Calculated properties

* hexagonal Au3V3Nb (P6mm): LDA (remark: not the ground state; doubtful: it includes the strain energy of another functional's geometry) energy of mixing from Nb4Au3 and V4Au3 in the P6/mmm structure 48.67 meV/atom